Task: estimate the mBEEF result for a (100) slab of SrTe$_2$ [I4/mcm] (10.4 Å thick film) (remark: doubtful: it includes the strain energy of another functional's geometry).
Answer: surface energy γ 0.36 J/m2

Task: estimate the HISS result for a (10$\bar{1}$1) slab of Ni$_2$Se$_3$ [R$\bar{3}$c] (5.0 Å thick film) (remark: doubtful: it includes the strain energy of another functional's geometry).
Answer: surface energy γ 0.45 J/m2